Simulation summary

Rh growth on Rh(111) by thermal ALD with alternating pulses of Rh(Cp)(COD) and (CH₃)₃CNH₂, doses: 10 Pa for 2 s then 100 Pa for 10 s, with 5 s purges, cod: 1,5-cyclooctadiene; a mean-field microkinetic model on r2SCAN+rVV10//rev-vdW-DF2 (worse than guessing on published processes) (remark: this model missed its lab check; the model has no sink for the precursor's carbon, so any that stays limits growth; the slab's lower magnetic state isn't used; no growth of Rh, with solid C favoured; that may be false, as this functional puts deposition too far uphill; not yet steady); net Rh loading per cycle at T = 100 °C 0.00 atoms/nm²